r2SCAN+rVV10 predicts that the (001) facet of scheelite LuPO$_{4}$ (film thickness 5.5 Å) has an ionization potential of 7.59 eV. r2SCAN+SOC gives Ag$_{6}$LaBa$_{2}$ in P6/mmm (remark: doubtful: it includes the strain energy of another functional's geometry) an energy of formation of -0.26 eV per atom. r2SCAN+SOC gives the (100) surface of LaGa2Al4 in Cmmm (8.5 Å film) a density of states within about 0.2 eV of the Fermi level of 0.439 states/eV per atom. DFT (PBEsol) gives a slab cut parallel to the (101) plane of TiHfSi (film thickness ~10 Å, plane indexed on the ordered lattice, Zr replacing the outermost Ti atoms) a density of states within about 0.2 eV of the Fermi level of 1.079 states/eV per atom. hybrid DFT (HSE06) predicts that neutral antisite nickel on the palladium sublattice (next to 2 Ag, 2 Ni and 8 Pd) in AgNiPd$_{6}$ in P4/mmm (calculated in a cell of 32 atoms) (remark: doubtful: the cells may be in different spin or electronic states, so their differences needn't come from the stated change) has a density of states within about 0.4 eV of the Fermi level of 0.419 states/eV per atom, a spin polarisation near the Fermi level of -41.23 %, a net spin moment of the cell of 13.21 μB and a largest spin moment on one atom of 1.532 μB. HISS gives the (11-20) facet of CoAuO$_{2}$ in R-3m (film thickness 10.0 Å) a calculated band gap of 1.07 eV. DFT (LDA) predicts that the (110) facet of Co$_{2}$TiSc in Fm-3m (film thickness 8.5 Å) has a work function of 3.60 eV. PET-OMat-S+D3(BJ) (machine-learned potential) gives a 2D slab of TiS$_{2}$I$_{2}$ in P-1 (1-layer slab) a cleavage energy of 0.29 J/m². HSEsol gives the (010) facet of Ga$_{3}$NP$_{2}$ in Imm2 (film thickness 16.4 Å) a calculated smallest direct gap of 1.074 eV. hybrid DFT (HSE06) gives a neutral Cu vacancy in TaCuAl6 in P4/mmm (32-atom cell, from the pure elements) (remark: doubtful: it includes the strain energy of another functional's geometry) a defect formation energy of 1.01 eV. PBEsol+DMFT predicts that a slab cut parallel to the (100) plane of IrB (≈8 Å thick, Ir → Rh substitution at the outermost Ir sites) has a largest lasting moment of a d shell in the paramagnet of 0.094 μB, a largest instantaneous moment of a d shell of 1.251 μB and a mass enhancement of the quasiparticles of 1.051. PET-OMAD-S (machine-learned potential) predicts that ZrTi2WN2 in Amm2 has a shear modulus (Hill average) of 124.8 GPa, a Young's modulus (Hill average) of 315.4 GPa, a Poisson's ratio (Hill average) of 0.263, a longitudinal speed of sound in a polycrystal of 6.720 km/s, a transverse speed of sound in a polycrystal of 3.809 km/s and an elastic Debye temperature of 538.7 K.